Computed values

monoclinic wolframite ScNbO4 by r2SCAN -> a-axis lattice thermal conductivity at 300 K (r2SCAN, phonon BTE) 8.79 W/mK, κL along b at 300 K (r2SCAN, phonon BTE) 5.70 W/mK, c-axis lattice thermal conductivity at 300 K from the Boltzmann transport equation with r2SCAN 10.46 W/mK, MFP below which phonons contribute 50% of κ_lat at 300 K (r²SCAN, BTE) 22.8 nm, average lattice thermal conductivity κL at 300 K without isotope scattering (Boltzmann transport equation, r2SCAN) 8.32 W/mK, four-phonon contribution to the total scattering rate of heat-carrying phonons at 300 K (BTE, r2SCAN) 3.7 %
CuMg2InSe4 (space group Cm) by r2SCAN -> a-axis lattice thermal conductivity at 300 K (r2SCAN, phonon BTE) 3.85 W/mK, κL along b at 300 K (r2SCAN, phonon BTE) 4.42 W/mK, c-axis lattice thermal conductivity at 300 K from the Boltzmann transport equation with r2SCAN 3.22 W/mK, MFP below which phonons contribute 50% of κ_lat at 300 K (r²SCAN, BTE) 68.4 nm, average lattice thermal conductivity κL at 300 K without isotope scattering (Boltzmann transport equation, r2SCAN) 3.90 W/mK, four-phonon contribution to the total scattering rate of heat-carrying phonons at 300 K (BTE, r2SCAN) 16.0 %
CdIn2GeSb4 (space group I-42m) by r²SCAN+rVV10 (remark: without scattering by electrons) -> a-axis lattice thermal conductivity at 300 K (r2SCAN, phonon BTE) 6.78 W/mK, κL along b at 300 K (r2SCAN, phonon BTE) 6.78 W/mK, c-axis lattice thermal conductivity at 300 K from the Boltzmann transport equation with r2SCAN 6.65 W/mK, average lattice thermal conductivity κL at 300 K without isotope scattering (Boltzmann transport equation, r2SCAN) 6.78 W/mK, lattice thermal conductivity along the most conductive direction at 300 K (BTE, r2SCAN) 6.78 W/mK
ordered GaAs0.75P0.25 (space group P-43m) by r2SCAN -> a-axis lattice thermal conductivity at 300 K (r2SCAN, phonon BTE) 38.24 W/mK, κL along b at 300 K (r2SCAN, phonon BTE) 38.24 W/mK, c-axis lattice thermal conductivity at 300 K from the Boltzmann transport equation with r2SCAN 38.24 W/mK, MFP below which phonons contribute 50% of κ_lat at 300 K (r²SCAN, BTE) 350.3 nm, average lattice thermal conductivity κL at 300 K without isotope scattering (Boltzmann transport equation, r2SCAN) 38.98 W/mK, four-phonon contribution to the total scattering rate of heat-carrying phonons at 300 K (BTE, r2SCAN) 8.9 %
BiGa2S4 (space group P4/nnc) by r²SCAN+rVV10 -> a-axis lattice thermal conductivity at 300 K (r2SCAN, phonon BTE) 3.48 W/mK, κL along b at 300 K (r2SCAN, phonon BTE) 3.48 W/mK, c-axis lattice thermal conductivity at 300 K from the Boltzmann transport equation with r2SCAN 7.55 W/mK, MFP below which phonons contribute 50% of κ_lat at 300 K (r²SCAN, BTE) 62.0 nm, average lattice thermal conductivity κL at 300 K without isotope scattering (Boltzmann transport equation, r2SCAN) 4.97 W/mK, four-phonon contribution to the total scattering rate of heat-carrying phonons at 300 K (BTE, r2SCAN) 6.2 %
Sr2TeCl2 (space group P-3m1) by r²SCAN+rVV10 -> a-axis lattice thermal conductivity at 300 K (r2SCAN, phonon BTE) 2.77 W/mK, κL along b at 300 K (r2SCAN, phonon BTE) 2.77 W/mK, c-axis lattice thermal conductivity at 300 K from the Boltzmann transport equation with r2SCAN 3.12 W/mK, MFP below which phonons contribute 50% of κ_lat at 300 K (r²SCAN, BTE) 15.5 nm, average lattice thermal conductivity κL at 300 K without isotope scattering (Boltzmann transport equation, r2SCAN) 2.92 W/mK, four-phonon contribution to the total scattering rate of heat-carrying phonons at 300 K (BTE, r2SCAN) 9.6 %
Na2Ti3O7 (space group P2_1/m) by r2SCAN -> a-axis lattice thermal conductivity at 300 K (r2SCAN, phonon BTE) 1.48 W/mK, κL along b at 300 K (r2SCAN, phonon BTE) 2.84 W/mK, c-axis lattice thermal conductivity at 300 K from the Boltzmann transport equation with r2SCAN 2.01 W/mK, MFP below which phonons contribute 50% of κ_lat at 300 K (r²SCAN, BTE) 5.2 nm, average lattice thermal conductivity κL at 300 K without isotope scattering (Boltzmann transport equation, r2SCAN) 2.09 W/mK, four-phonon contribution to the total scattering rate of heat-carrying phonons at 300 K (BTE, r2SCAN) 17.6 %
CaCd2Se3 (space group Imm2) by r²SCAN+rVV10 -> a-axis lattice thermal conductivity at 300 K (r2SCAN, phonon BTE) 2.94 W/mK, κL along b at 300 K (r2SCAN, phonon BTE) 1.83 W/mK, c-axis lattice thermal conductivity at 300 K from the Boltzmann transport equation with r2SCAN 1.67 W/mK, MFP below which phonons contribute 50% of κ_lat at 300 K (r²SCAN, BTE) 20.5 nm, average lattice thermal conductivity κL at 300 K without isotope scattering (Boltzmann transport equation, r2SCAN) 2.17 W/mK, four-phonon contribution to the total scattering rate of heat-carrying phonons at 300 K (BTE, r2SCAN) 21.3 %
AgCuHgSnTe4 (space group I-4) by r2SCAN (remark: without scattering by electrons) -> a-axis lattice thermal conductivity at 300 K (r2SCAN, phonon BTE) 1.52 W/mK, κL along b at 300 K (r2SCAN, phonon BTE) 1.52 W/mK, c-axis lattice thermal conductivity at 300 K from the Boltzmann transport equation with r2SCAN 1.39 W/mK, average lattice thermal conductivity κL at 300 K without isotope scattering (Boltzmann transport equation, r2SCAN) 1.48 W/mK, lattice thermal conductivity along the most conductive direction at 300 K (BTE, r2SCAN) 1.52 W/mK
ordoñezite (ZnSb2O6) by r2SCAN -> a-axis lattice thermal conductivity at 300 K (r2SCAN, phonon BTE) 18.92 W/mK, κL along b at 300 K (r2SCAN, phonon BTE) 18.92 W/mK, c-axis lattice thermal conductivity at 300 K from the Boltzmann transport equation with r2SCAN 19.93 W/mK, MFP below which phonons contribute 50% of κ_lat at 300 K (r²SCAN, BTE) 71.9 nm, average lattice thermal conductivity κL at 300 K without isotope scattering (Boltzmann transport equation, r2SCAN) 19.76 W/mK, four-phonon contribution to the total scattering rate of heat-carrying phonons at 300 K (BTE, r2SCAN) 5.8 %
AgZn2AlTe4 (space group I-42m) by r²SCAN+rVV10 -> a-axis lattice thermal conductivity at 300 K (r2SCAN, phonon BTE) 4.67 W/mK, κL along b at 300 K (r2SCAN, phonon BTE) 4.67 W/mK, c-axis lattice thermal conductivity at 300 K from the Boltzmann transport equation with r2SCAN 4.08 W/mK, MFP below which phonons contribute 50% of κ_lat at 300 K (r²SCAN, BTE) 139.6 nm, average lattice thermal conductivity κL at 300 K without isotope scattering (Boltzmann transport equation, r2SCAN) 4.53 W/mK, four-phonon contribution to the total scattering rate of heat-carrying phonons at 300 K (BTE, r2SCAN) 22.0 %
LaWN3 (space group R3c) by r²SCAN+rVV10 -> a-axis lattice thermal conductivity at 300 K (r2SCAN, phonon BTE) 7.73 W/mK, κL along b at 300 K (r2SCAN, phonon BTE) 7.73 W/mK, c-axis lattice thermal conductivity at 300 K from the Boltzmann transport equation with r2SCAN 7.17 W/mK, MFP below which phonons contribute 50% of κ_lat at 300 K (r²SCAN, BTE) 12.5 nm, average lattice thermal conductivity κL at 300 K without isotope scattering (Boltzmann transport equation, r2SCAN) 7.56 W/mK, four-phonon contribution to the total scattering rate of heat-carrying phonons at 300 K (BTE, r2SCAN) 5.2 %
HgBeSe2 (space group I-42d) by r2SCAN -> a-axis lattice thermal conductivity at 300 K (r2SCAN, phonon BTE) 1.55 W/mK, κL along b at 300 K (r2SCAN, phonon BTE) 1.55 W/mK, c-axis lattice thermal conductivity at 300 K from the Boltzmann transport equation with r2SCAN 1.41 W/mK, MFP below which phonons contribute 50% of κ_lat at 300 K (r²SCAN, BTE) 68.0 nm, average lattice thermal conductivity κL at 300 K without isotope scattering (Boltzmann transport equation, r2SCAN) 1.51 W/mK, four-phonon contribution to the total scattering rate of heat-carrying phonons at 300 K (BTE, r2SCAN) 26.9 %
CdIn4P4S (space group R3m) by r2SCAN -> a-axis lattice thermal conductivity at 300 K (r2SCAN, phonon BTE) 22.66 W/mK, κL along b at 300 K (r2SCAN, phonon BTE) 22.66 W/mK, c-axis lattice thermal conductivity at 300 K from the Boltzmann transport equation with r2SCAN 17.17 W/mK, MFP below which phonons contribute 50% of κ_lat at 300 K (r²SCAN, BTE) 194.3 nm, average lattice thermal conductivity κL at 300 K without isotope scattering (Boltzmann transport equation, r2SCAN) 21.30 W/mK, four-phonon contribution to the total scattering rate of heat-carrying phonons at 300 K (BTE, r2SCAN) 23.1 %
Cu2In2Te3S (space group C2) by r²SCAN+rVV10 -> a-axis lattice thermal conductivity at 300 K (r2SCAN, phonon BTE) 5.81 W/mK, κL along b at 300 K (r2SCAN, phonon BTE) 5.40 W/mK, c-axis lattice thermal conductivity at 300 K from the Boltzmann transport equation with r2SCAN 5.65 W/mK, MFP below which phonons contribute 50% of κ_lat at 300 K (r²SCAN, BTE) 121.5 nm, average lattice thermal conductivity κL at 300 K without isotope scattering (Boltzmann transport equation, r2SCAN) 5.67 W/mK, four-phonon contribution to the total scattering rate of heat-carrying phonons at 300 K (BTE, r2SCAN) 15.5 %
RbLaCdTe3 (space group Cmcm) by r²SCAN+rVV10 -> a-axis lattice thermal conductivity at 300 K (r2SCAN, phonon BTE) 1.38 W/mK, κL along b at 300 K (r2SCAN, phonon BTE) 0.33 W/mK, c-axis lattice thermal conductivity at 300 K from the Boltzmann transport equation with r2SCAN 0.75 W/mK, MFP below which phonons contribute 50% of κ_lat at 300 K (r²SCAN, BTE) 11.5 nm, average lattice thermal conductivity κL at 300 K without isotope scattering (Boltzmann transport equation, r2SCAN) 0.83 W/mK, four-phonon contribution to the total scattering rate of heat-carrying phonons at 300 K (BTE, r2SCAN) 14.4 %
Ag2GaBS4 (space group I-4) by r2SCAN -> a-axis lattice thermal conductivity at 300 K (r2SCAN, phonon BTE) 1.01 W/mK, κL along b at 300 K (r2SCAN, phonon BTE) 1.01 W/mK, c-axis lattice thermal conductivity at 300 K from the Boltzmann transport equation with r2SCAN 0.77 W/mK, MFP below which phonons contribute 50% of κ_lat at 300 K (r²SCAN, BTE) 6.7 nm, average lattice thermal conductivity κL at 300 K without isotope scattering (Boltzmann transport equation, r2SCAN) 0.94 W/mK, four-phonon contribution to the total scattering rate of heat-carrying phonons at 300 K (BTE, r2SCAN) 27.0 %
RbSn (space group I4_1/acd) by r2SCAN -> a-axis lattice thermal conductivity at 300 K (r2SCAN, phonon BTE) 0.29 W/mK, κL along b at 300 K (r2SCAN, phonon BTE) 0.29 W/mK, c-axis lattice thermal conductivity at 300 K from the Boltzmann transport equation with r2SCAN 0.28 W/mK, MFP below which phonons contribute 50% of κ_lat at 300 K (r²SCAN, BTE) 12.5 nm, average lattice thermal conductivity κL at 300 K without isotope scattering (Boltzmann transport equation, r2SCAN) 0.29 W/mK, four-phonon contribution to the total scattering rate of heat-carrying phonons at 300 K (BTE, r2SCAN) 9.6 %
CsTbCdSe3 (space group Cmcm) by r2SCAN -> a-axis lattice thermal conductivity at 300 K (r2SCAN, phonon BTE) 1.64 W/mK, κL along b at 300 K (r2SCAN, phonon BTE) 0.43 W/mK, c-axis lattice thermal conductivity at 300 K from the Boltzmann transport equation with r2SCAN 1.04 W/mK, MFP below which phonons contribute 50% of κ_lat at 300 K (r²SCAN, BTE) 9.2 nm, average lattice thermal conductivity κL at 300 K without isotope scattering (Boltzmann transport equation, r2SCAN) 1.05 W/mK, four-phonon contribution to the total scattering rate of heat-carrying phonons at 300 K (BTE, r2SCAN) 19.3 %
LuGaO3 (space group P6_3cm) by r2SCAN -> a-axis lattice thermal conductivity at 300 K (r2SCAN, phonon BTE) 14.18 W/mK, κL along b at 300 K (r2SCAN, phonon BTE) 14.18 W/mK, c-axis lattice thermal conductivity at 300 K from the Boltzmann transport equation with r2SCAN 17.03 W/mK, MFP below which phonons contribute 50% of κ_lat at 300 K (r²SCAN, BTE) 142.7 nm, average lattice thermal conductivity κL at 300 K without isotope scattering (Boltzmann transport equation, r2SCAN) 15.31 W/mK, four-phonon contribution to the total scattering rate of heat-carrying phonons at 300 K (BTE, r2SCAN) 3.5 %
In4AsP3 (space group Amm2) by r2SCAN -> a-axis lattice thermal conductivity at 300 K (r2SCAN, phonon BTE) 37.80 W/mK, κL along b at 300 K (r2SCAN, phonon BTE) 33.77 W/mK, c-axis lattice thermal conductivity at 300 K from the Boltzmann transport equation with r2SCAN 35.83 W/mK, MFP below which phonons contribute 50% of κ_lat at 300 K (r²SCAN, BTE) 643.3 nm, average lattice thermal conductivity κL at 300 K without isotope scattering (Boltzmann transport equation, r2SCAN) 35.93 W/mK, four-phonon contribution to the total scattering rate of heat-carrying phonons at 300 K (BTE, r2SCAN) 27.3 %
Y7Pt2Se2 (space group Imm2) by r²SCAN+rVV10 (remark: without scattering by electrons; metallic, and in good metals electrons carry most of the heat; the lattice part leaves out scattering by electrons, so may be too high) -> a-axis lattice thermal conductivity at 300 K (r2SCAN, phonon BTE) 1.83 W/mK, κL along b at 300 K (r2SCAN, phonon BTE) 1.21 W/mK, c-axis lattice thermal conductivity at 300 K from the Boltzmann transport equation with r2SCAN 1.04 W/mK, average lattice thermal conductivity κL at 300 K without isotope scattering (Boltzmann transport equation, r2SCAN) 1.37 W/mK, lattice thermal conductivity along the most conductive direction at 300 K (BTE, r2SCAN) 1.83 W/mK
pyroxene-type BiGaO3 by r²SCAN+rVV10 -> a-axis lattice thermal conductivity at 300 K (r2SCAN, phonon BTE) 3.74 W/mK, κL along b at 300 K (r2SCAN, phonon BTE) 3.25 W/mK, c-axis lattice thermal conductivity at 300 K from the Boltzmann transport equation with r2SCAN 1.91 W/mK, MFP below which phonons contribute 50% of κ_lat at 300 K (r²SCAN, BTE) 11.9 nm, average lattice thermal conductivity κL at 300 K without isotope scattering (Boltzmann transport equation, r2SCAN) 2.99 W/mK, four-phonon contribution to the total scattering rate of heat-carrying phonons at 300 K (BTE, r2SCAN) 12.0 %
ordered AlSb0.75P0.25 (space group I-42m) by r²SCAN+rVV10 -> a-axis lattice thermal conductivity at 300 K (r2SCAN, phonon BTE) 36.95 W/mK, κL along b at 300 K (r2SCAN, phonon BTE) 36.95 W/mK, c-axis lattice thermal conductivity at 300 K from the Boltzmann transport equation with r2SCAN 31.12 W/mK, MFP below which phonons contribute 50% of κ_lat at 300 K (r²SCAN, BTE) 484.0 nm, average lattice thermal conductivity κL at 300 K without isotope scattering (Boltzmann transport equation, r2SCAN) 36.07 W/mK, four-phonon contribution to the total scattering rate of heat-carrying phonons at 300 K (BTE, r2SCAN) 13.0 %
Al2SiSe (space group I-42d) by r2SCAN -> a-axis lattice thermal conductivity at 300 K (r2SCAN, phonon BTE) 18.38 W/mK, κL along b at 300 K (r2SCAN, phonon BTE) 18.38 W/mK, c-axis lattice thermal conductivity at 300 K from the Boltzmann transport equation with r2SCAN 17.38 W/mK, MFP below which phonons contribute 50% of κ_lat at 300 K (r²SCAN, BTE) 118.8 nm, average lattice thermal conductivity κL at 300 K without isotope scattering (Boltzmann transport equation, r2SCAN) 18.89 W/mK, four-phonon contribution to the total scattering rate of heat-carrying phonons at 300 K (BTE, r2SCAN) 7.6 %
Ga2Ge2O7 (space group C2/c) by r2SCAN -> a-axis lattice thermal conductivity at 300 K (r2SCAN, phonon BTE) 6.93 W/mK, κL along b at 300 K (r2SCAN, phonon BTE) 8.01 W/mK, c-axis lattice thermal conductivity at 300 K from the Boltzmann transport equation with r2SCAN 8.15 W/mK, MFP below which phonons contribute 50% of κ_lat at 300 K (r²SCAN, BTE) 83.0 nm, average lattice thermal conductivity κL at 300 K without isotope scattering (Boltzmann transport equation, r2SCAN) 7.85 W/mK, four-phonon contribution to the total scattering rate of heat-carrying phonons at 300 K (BTE, r2SCAN) 11.4 %
Sr4LaO(BO3)3 (space group Cm) by r2SCAN -> a-axis lattice thermal conductivity at 300 K (r2SCAN, phonon BTE) 1.13 W/mK, κL along b at 300 K (r2SCAN, phonon BTE) 1.03 W/mK, c-axis lattice thermal conductivity at 300 K from the Boltzmann transport equation with r2SCAN 1.37 W/mK, MFP below which phonons contribute 50% of κ_lat at 300 K (r²SCAN, BTE) 3.4 nm, average lattice thermal conductivity κL at 300 K without isotope scattering (Boltzmann transport equation, r2SCAN) 1.20 W/mK, four-phonon contribution to the total scattering rate of heat-carrying phonons at 300 K (BTE, r2SCAN) 34.0 %
rock-salt BaTe by r2SCAN -> a-axis lattice thermal conductivity at 300 K (r2SCAN, phonon BTE) 8.32 W/mK, κL along b at 300 K (r2SCAN, phonon BTE) 8.32 W/mK, c-axis lattice thermal conductivity at 300 K from the Boltzmann transport equation with r2SCAN 8.32 W/mK, MFP below which phonons contribute 50% of κ_lat at 300 K (r²SCAN, BTE) 38.0 nm, average lattice thermal conductivity κL at 300 K without isotope scattering (Boltzmann transport equation, r2SCAN) 8.54 W/mK, four-phonon contribution to the total scattering rate of heat-carrying phonons at 300 K (BTE, r2SCAN) 21.9 %
Ga4GeSb2Se (space group I-42m) by r2SCAN -> a-axis lattice thermal conductivity at 300 K (r2SCAN, phonon BTE) 9.15 W/mK, κL along b at 300 K (r2SCAN, phonon BTE) 9.15 W/mK, c-axis lattice thermal conductivity at 300 K from the Boltzmann transport equation with r2SCAN 8.30 W/mK, MFP below which phonons contribute 50% of κ_lat at 300 K (r²SCAN, BTE) 90.8 nm, average lattice thermal conductivity κL at 300 K without isotope scattering (Boltzmann transport equation, r2SCAN) 9.01 W/mK, four-phonon contribution to the total scattering rate of heat-carrying phonons at 300 K (BTE, r2SCAN) 10.0 %
AgHg2GaTe4 (space group I-42m) by r²SCAN+rVV10 -> a-axis lattice thermal conductivity at 300 K (r2SCAN, phonon BTE) 0.59 W/mK, κL along b at 300 K (r2SCAN, phonon BTE) 0.59 W/mK, c-axis lattice thermal conductivity at 300 K from the Boltzmann transport equation with r2SCAN 0.40 W/mK, MFP below which phonons contribute 50% of κ_lat at 300 K (r²SCAN, BTE) 9.4 nm, average lattice thermal conductivity κL at 300 K without isotope scattering (Boltzmann transport equation, r2SCAN) 0.53 W/mK, four-phonon contribution to the total scattering rate of heat-carrying phonons at 300 K (BTE, r2SCAN) 38.8 %
ScInTe2 (space group R-3m) by r2SCAN (remark: without scattering by electrons) -> a-axis lattice thermal conductivity at 300 K (r2SCAN, phonon BTE) 1.14 W/mK, κL along b at 300 K (r2SCAN, phonon BTE) 1.14 W/mK, c-axis lattice thermal conductivity at 300 K from the Boltzmann transport equation with r2SCAN 0.63 W/mK, average lattice thermal conductivity κL at 300 K without isotope scattering (Boltzmann transport equation, r2SCAN) 0.97 W/mK, lattice thermal conductivity along the most conductive direction at 300 K (BTE, r2SCAN) 1.14 W/mK
Al4B6O15 (space group R3) by r2SCAN -> a-axis lattice thermal conductivity at 300 K (r2SCAN, phonon BTE) 10.62 W/mK, κL along b at 300 K (r2SCAN, phonon BTE) 10.62 W/mK, c-axis lattice thermal conductivity at 300 K from the Boltzmann transport equation with r2SCAN 23.90 W/mK, MFP below which phonons contribute 50% of κ_lat at 300 K (r²SCAN, BTE) 82.8 nm, average lattice thermal conductivity κL at 300 K without isotope scattering (Boltzmann transport equation, r2SCAN) 15.11 W/mK, four-phonon contribution to the total scattering rate of heat-carrying phonons at 300 K (BTE, r2SCAN) 5.8 %